The fluorine-vacancy pair (F_O–V_O) in monoclinic HfO2 (-1 charge state, on two oxygen sites, the first with 4 hafnium neighbors at 2.14–2.25 Å, the second with 3 at 2.04–2.14 Å) was studied in r2SCAN meta-GGA, where its Bader charge on a single Hf atom at 1.2 Å from the defect centre equals 1.72 e, its Bader charge on a single O atom at 2.0 Å from the defect centre equals -1.36 e, its Bader charge on a single O atom at 2.1 Å from the defect centre equals -1.30 e, its Bader charge on a single Hf atom at 2.4 Å from the defect centre equals 2.14 e, its Bader charge on a single Hf atom at 2.6 Å from the defect centre equals 2.25 e and its Bader charge on a single O atom at 2.9 Å from the defect centre equals -1.36 e.